Computed values

hybrid DFT (HSE06) predicts that an O vacancy near the interface of amorphous La2O3 on amorphous HfO2 (1.3 Å into the amorphous HfO2 from interface 1, at a site bonded to 3 Hf + 1 La) (remark: one site in one model; a metastable level; the glass itself may hold the carrier; not converged with the cell's size; this method missed its lab check; includes rebonding) has a vertical level above valence band of amorphous La2O3 (charge -1 to -2) of 5.06 eV, a relaxation energy after the vertical transition (charge -1 to -2) of 0.92 eV, a vertical level above valence band of amorphous La2O3 (charge -2 to -1) of 3.34 eV, a relaxation energy after the vertical transition (charge -2 to -1) of 0.80 eV and a mass-weighted displacement ΔQ between the charge states (-1/-2) of 19.4 amu^½ Å.